First-principles data

[r²SCAN+U] Li₄Fe₃VO₈ (space group R3̄m): crystallographic density Dx = 4.28 g cm⁻³, energy above the convex hull of competing phases = 37 meV per atom
[r2SCAN] MgBe₃O₄ (space group P6₃mc): crystallographic density Dx = 3.00 g cm⁻³, cohesive energy per atom = 5.93 eV/atom